DFT results

formula; system; method; remark; ΔG‡ at 80 °C (maximum rise in G from the reactants or any prior minimum) [kJ mol⁻¹]; log₁₀(k_TST/s⁻¹) per bond (80 °C, [etchant] = 1 M); ΔG‡ at 160 °C (maximum rise in G from the reactants or any prior minimum) [kJ mol⁻¹]; log₁₀(k_TST/s⁻¹) per bond (160 °C, [etchant] = 1 M)
the aqueous cleavage of the Mo-O bond of MoO2(OH)-OMoO2OH (a cluster model of MoO3) by H3PO4; 2 further explicit waters, etchant at 1 mol/L, a path on which the metal first binds the new group; ωB97M-V/SMD//B3LYP-D4; "this method missed its lab check; the change with temperature is unreliable; a lower path may exist; the metal has fewer neighbors than in many solids, so may react far more easily than its film; the metal may hold too few waters; ωB97M-V's barriers on metals are below measured ones; forms with a further bridge, which can be much lower, were left out"; 35.1; 7.7; 52.3; 6.7